DFT results

Calculations on O6Sr3U (P21/c) with r²SCAN yield an energy spacing of the two uppermost valence bands of 0.00 eV.
With r²SCAN, we obtain for MoO3 (P6/mmm) an energy spacing of the two uppermost valence bands of 0.00 eV.
With r²SCAN+rVV10, we obtain for C13H18N2O4 (Cc) an energy spacing of the two uppermost valence bands of 0.00 eV.
With r²SCAN, we obtain for LiMg3O11P3 (Pnma) an energy spacing of the two uppermost valence bands of 0.00 eV.